rev-vdW-DF2 gives the CH₃CH₂C(O)CCCHCHC/Mo(321) adsorption system a net Bader charge on the adsorbate of -2.80 e, a work function change on adsorption (one adsorbate per 1.11 nm²) of -0.33 eV and a highest harmonic wavenumber of the adsorbate of 3029 cm-1.
rev-vdW-DF2 predicts that Ru(C2H5)Cp(CO)2 adsorbed on Ru(0001) precovered with 7.5 H per nm² (1.59 nm² cell) has a net Bader charge on the adsorbate of -0.81 e, a work function change on adsorption of -0.87 eV and a highest harmonic wavenumber of the adsorbate of 3172 cm-1.
r²SCAN+rVV10 predicts that RuCp2 adsorbed on Si(111), with one H on each top Si atom (coverage 0.87 per nm², intact) has a net Bader charge on the adsorbate of 0.00 e and a vacuum level shift on adsorption of -0.17 eV.
rev-vdW-DF2 gives the SiH₂F/Ir(111) adsorption system a net Bader charge on the adsorbate of 0.42 e, a work function change on adsorption (one adsorbate per 1.03 nm²) of 0.17 eV and a highest harmonic wavenumber of the adsorbate of 2117 cm-1.